First-principles data

Within LDA, the (100) orthorhombic In4GaP4As surface in Imm2 (6.2 Å thick film) (remark: doubtful: it includes the strain energy of another functional's geometry) is found to have a surface energy per unit area of 0.82 J/m².

the (100) monoclinic PtNiGa surface in C2/m (12.0 Å thick film) was studied in HSE06 (remark: doubtful: it includes the strain energy of another functional's geometry), where its surface energy per unit area equals 1.76 J/m².